Calculated properties

CuZn2GaTe4 (I-42m), tellurium-site arsenic (AsTe), sublattice concentration 1/20 by LDA => computed largest energy gap near the Fermi level 0.593 eV, computed gap between the highest occupied and lowest unoccupied levels 0.000 eV